Calculated properties

Q: What does PET-OMat-S (machine-learned potential) give for Sc2In2GaN5 (space group R3m)?
A: The elastic constant C44 is 77.19 GPa, the Poisson's ratio (Hill average) is 0.291, the longitudinal speed of sound in a polycrystal is 6.671 km/s, the transverse speed of sound in a polycrystal is 3.619 km/s and the elastic Debye temperature is 528.3 K.

Task: estimate the PET-OMat-S (machine-learned potential) result for Al7N2P5 (space group I-4m2, no. 119).
Answer: elastic constant C44 69.49 GPa, Poisson's ratio (Hill average) 0.263, Vickers hardness (empirical estimate) 8.520 GPa, longitudinal speed of sound in a polycrystal 8.297 km/s, transverse speed of sound in a polycrystal 4.704 km/s and elastic Debye temperature 602.2 K

Task: estimate the PET-OMat-S (machine-learned potential) result for Ti3Fe4Ga (space group P4/mmm, no. 123).
Answer: elastic constant C44 79.57 GPa, Poisson's ratio (Hill average) 0.268, longitudinal speed of sound in a polycrystal 6.459 km/s, transverse speed of sound in a polycrystal 3.635 km/s and elastic Debye temperature 516.8 K

Q: What does r2SCAN give for half-Heusler NbIrGe (space group F-43m, no. 216)?
A: The elastic constant C44 is 101.5 GPa, the Poisson's ratio (Hill average) is 0.320, the longitudinal speed of sound in a polycrystal is 5.353 km/s, the transverse speed of sound in a polycrystal is 2.753 km/s and the elastic Debye temperature is 351.1 K.

Q: What does MACE-MPA-0 (machine-learned potential) give for Al2VCr2N5 (space group R3m, no. 160)?
A: The elastic constant C44 is 103.9 GPa, the Poisson's ratio (Hill average) is 0.274, the longitudinal speed of sound in a polycrystal is 7.675 km/s, the transverse speed of sound in a polycrystal is 4.282 km/s and the elastic Debye temperature is 693.6 K.

Q: What does SevenNet-l3i5 (machine-learned potential) give for Cr5Al2C3 (space group R-3m, no. 166)?
A: The elastic constant C44 is 73.61 GPa, the Poisson's ratio (Hill average) is 0.344, the longitudinal speed of sound in a polycrystal is 7.311 km/s, the transverse speed of sound in a polycrystal is 3.561 km/s and the elastic Debye temperature is 541.1 K.

Q: What does PET-OMat-S (machine-learned potential) give for FeCoSi (space group P63/mmc, no. 194)?
A: The elastic constant C44 is 31.47 GPa, the Poisson's ratio (Hill average) is 0.357, the longitudinal speed of sound in a polycrystal is 5.948 km/s, the transverse speed of sound in a polycrystal is 2.806 km/s and the elastic Debye temperature is 421.6 K.

Q: What does SevenNet-l3i5 (machine-learned potential) give for MnPt2Co (space group I4/mmm) (remark: not the ground state)?
A: The elastic constant C44 is 107.7 GPa, the Poisson's ratio (Hill average) is 0.270, the longitudinal speed of sound in a polycrystal is 4.204 km/s, the transverse speed of sound in a polycrystal is 2.359 km/s and the elastic Debye temperature is 324.8 K.

Task: estimate the SevenNet-l3i5 (machine-learned potential) result for Bi2STeH2 (space group P-3m1, no. 164).
Answer: elastic constant C44 34.88 GPa, Poisson's ratio (Hill average) 0.355, longitudinal speed of sound in a polycrystal 3.733 km/s, transverse speed of sound in a polycrystal 1.768 km/s and elastic Debye temperature 221.9 K

Task: estimate the HSE06 result for RbKHgTe (space group F-43m, no. 216).
Answer: elastic constant C44 9.55 GPa, Poisson's ratio (Hill average) 0.251, longitudinal speed of sound in a polycrystal 2.296 km/s, transverse speed of sound in a polycrystal 1.323 km/s and elastic Debye temperature 128.9 K

Q: What does Stillinger-Weber (force field) give for CdZn2Te3 (space group P3m1, no. 156)?
A: The elastic constant C44 is 17.09 GPa, the Poisson's ratio (Hill average) is 0.318, the longitudinal speed of sound in a polycrystal is 3.667 km/s, the transverse speed of sound in a polycrystal is 1.895 km/s and the elastic Debye temperature is 202.9 K.

Task: estimate the PET-OMAD-S+D3(BJ) (machine-learned potential) result for Cd4SSe2Te (space group P-4m2, no. 115).
Answer: elastic constant C44 20.02 GPa, Poisson's ratio (Hill average) 0.382, longitudinal speed of sound in a polycrystal 3.583 km/s, transverse speed of sound in a polycrystal 1.566 km/s and elastic Debye temperature 174.0 K

Task: estimate the PET-OMat-S (machine-learned potential) result for NiPdAu7 (space group P-31m, no. 162).
Answer: elastic constant C44 21.68 GPa, Poisson's ratio (Hill average) 0.431, longitudinal speed of sound in a polycrystal 3.183 km/s, transverse speed of sound in a polycrystal 1.112 km/s and elastic Debye temperature 146.7 K

Task: estimate the PET-OMat-S (machine-learned potential) result for PdCu2Sn4 (space group R-3m, no. 166).
Answer: elastic constant C44 29.17 GPa, Poisson's ratio (Hill average) 0.369, longitudinal speed of sound in a polycrystal 3.697 km/s, transverse speed of sound in a polycrystal 1.686 km/s and elastic Debye temperature 205.0 K

Q: What does PET-OMat-S (machine-learned potential) give for La3Ag3Si2Ge (space group P-62m)?
A: The elastic constant C44 is 46.98 GPa, the Poisson's ratio (Hill average) is 0.290, the longitudinal speed of sound in a polycrystal is 3.986 km/s, the transverse speed of sound in a polycrystal is 2.168 km/s and the elastic Debye temperature is 252.0 K.

Task: estimate the SOGGA result for Sr2CaPBi (space group P4/mmm, no. 123).
Answer: elastic constant C44 18.09 GPa, Poisson's ratio (Hill average) 0.213, longitudinal speed of sound in a polycrystal 3.978 km/s, transverse speed of sound in a polycrystal 2.401 km/s and elastic Debye temperature 242.4 K